Calculated properties

At the r2SCAN+rVV10 level, RbAmSe4 (space group P4/nbm) shows a saturation magnetisation μ_0M_s of 0.41 T and a spin polarization P at the Fermi energy of 82 %.

According to HSE06, AgHg(BF4)F2 (space group P1) has a calculated E_g^dir of 3.97 eV, a calculated SOC-corrected band gap of 3.77 eV and a calculated spin-orbit-corrected direct band-gap energy of 3.87 eV.

At the r²SCAN level, Ni4IrPd3 (space group I4/mmm) shows a Ni 3d partial density of states at the Fermi level per eV per Ni atom of 1.11, an Ir 5d partial density of states at the Fermi level per eV per Ir atom of 0.94 and a Pd 4d partial density of states at the Fermi level per eV per Pd atom of 0.39.

At the r²SCAN level, Nb6CrGa (space group Pm-3) shows a bulk modulus K of 168 GPa.

According to r2SCAN+rVV10, La4IrS3 (space group I4/mmm) has a per-atom electron population of the occupied S(3p) states of 4.5 and an occupied S 3p band center relative to the Fermi level of -4.33 eV.

According to r2SCAN+rVV10, La4SiBi2 (space group I-42d) has a mean Bader charge on lanthanum atoms of 1.30 e, a mean Bader charge on silicon atoms of -1.97 e and a mean Bader charge on bismuth atoms of -1.62 e.

According to r2SCAN+U+rVV10, Cs2RbVBr6 (space group Fm-3m) has an average QTAIM atomic volume of Cs of 43.2 Å³, an average QTAIM atomic volume of Rb of 25.3 Å³, an average QTAIM atomic volume of V of 10.1 Å³ and an average QTAIM atomic volume of Br of 41.1 Å³.

At the r2SCAN+rVV10 level, PtBr2Cl2 (space group Cmmm) shows a density-of-states mass of conduction electrons of 1.4 m_0, an effective conduction band density of states (300 K) of 4.4e+19 cm⁻³, a spacing of the two lowest CBs of 0.81 eV, a valence-band hole effective mass of 2.1 m_0, a valence-band density-of-states effective mass of 4.3 m_0 and an effective valence band density of states (300 K) of 2.2e+20 cm⁻³.

According to r²SCAN, Ti2Ta2Ir (space group I4/mmm) has a hyperbolic bandwidth of 0.00 eV and an absorptive part ε_2 of the interband dielectric function averaged from 800 to 2500 nm of 49.

According to r²SCAN, Ba3BiRu2O9 (space group P-3m1) has a mean Bader charge on barium atoms of 1.59 e, a mean Bader charge on bismuth atoms of 2.03 e, a mean Bader charge on ruthenium atoms of 1.94 e and a mean Bader charge on oxygen atoms of -1.19 e.

At the HSE06 level, PdRhSe3 (space group R-3) shows a calculated band gap of 0.00 eV.

At the r²SCAN level, AgZr2S4 (space group Fd-3m) shows a shortest Ag–S distance of 2.48 angstrom and a shortest Zr–S distance of 2.59 angstrom.